Within PBEsol on HSE06 geometries, B on C's site next to B on C's site in 3C-SiC in F-43m (3C polytype, charge -1, spin 1/2, about C2v symmetry, nucleus: Si with 3 C at 1.89 to 1.91 Å and 1 B at 1.96 Å, 1.96 Å from the atom with the most spin, mean of 2 alike) is found to have a net spin on the atom (in its Voronoi cell) of 0.059 electrons.
An Au_Si-Mn_i pair in Si-I (charge 0, spin 2, about Cs symmetry, nucleus: Mn with 9 Si at 2.50 to 2.77 Å and 1 Au at 2.54 Å, part of the defect and with the most spin) was studied in PBEsol on HSE06 geometries (remark: sensitive to the k-mesh), where its net spin on the atom (in its Voronoi cell) equals 3.093 electrons.